* LiSrGe2 (Pnma): r2SCAN meta-GGA permittivity at 633 nm (ε1) 7.5, permittivity at 633 nm (ε2) 11
* Zr4InAl (No. 12): r2SCAN meta-GGA field gradient Vzz (In) 13.6 ×10²¹ V/m², field gradient's asymmetry (In) 0.31, quadrupole coupling size (In) 254 MHz, highest NQR line (In) 42.1 MHz, field gradient Vzz (Al) 2.18 ×10²¹ V/m², field gradient's asymmetry (Al) 0.82
* ZrMnSb2 (No. 12): r2SCAN meta-GGA volume 24 Å³/atom
* Y2Nb2GeSi (No. 99): r2SCAN meta-GGA (remark: metallic, and in good metals electrons carry most of the heat) bulk over shear modulus 1.92, longitudinal sound speed 5.44 km/s, transverse sound speed 3.02 km/s, mean sound speed 3.36 km/s, Debye temperature 362 K, minimum lattice thermal conductivity 0.84 W/(m K)